First-principles data

InP (F-43m), As_P substitutional defect at a 30° Shockley partial with P core, Burgers vector 1/6⟨112⟩, line along ⟨110⟩, glide plane (111), core structure: glide set, with its core atoms paired along the line, one defect per 16.7 Å of line / HSE06 on r2SCAN geometries (remark: not checked against measurements) / most stable charge state (at the core, Fermi level at mid-gap): 0.00 e / most stable charge state (in the bulk, Fermi level at mid-gap): 0.00 e